DFT results

crystal, space group, case, method, remark, result
Sr2ZnCd3Ge2Si2, C2, -, PBEsol, doubtful: the cell and its end members may not have kept one structure, enthalpy of mixing ΔH_mix from the I4mm end members SrZn2GeSi and SrCd2GeSi 10.91 meV atom⁻¹
Zn2Y2Cu2As3P, "Cm, monoclinic", +2% isotropic strain within the (001) plane, PBEsol, -, lowest optical phonon frequency at Γ (imaginary shown as negative) 60.29 1/cm